{"formula": "ScPd6Sb", "sg": "P4/mmm", "xc": "v2-sregTM", "mean density of states in a window of roughly ±0.2 eV centred on EF [states/eV per atom]": 0.346}